Computed values

SOI2 (P21/m)
functional: HSE06+D3(BJ)
theoretical smallest direct gap: 1.822 eV

Si5Ge4Sn (Imm2), uniaxial ε_[001] = +2.4%, ε_⊥ = 0
functional: HSE
theoretical smallest direct gap: 0.771 eV
energy relative to the unstrained cell: 5.372 meV/atom
uniaxial stress, positive in tension: 3.311 GPa

C6N6O3 (P21/c), under 4 GPa pressure
functional: rVV10
theoretical smallest direct gap: 3.349 eV

ZnAt2 (P63mc)
functional: rev-vdW-DF2
theoretical smallest direct gap: 1.177 eV

Ga2Te2S3 (C2/m)
functional: r²SCAN+D3(BJ)
theoretical smallest direct gap: 0.772 eV

La2YScO6 (P-6m2), -3% [0001] uniaxial strain
functional: HSE
theoretical smallest direct gap: 3.032 eV
energy relative to the unstrained cell: 18.97 meV/atom
uniaxial stress, positive in tension: -10.29 GPa

Li2NbVSe4 (P-6m2)
functional: PBEsol+SOC
theoretical smallest direct gap: 0.475 eV

AuHg2InS4 (Pmn21)
functional: r²SCANh+SOC
theoretical smallest direct gap: 1.702 eV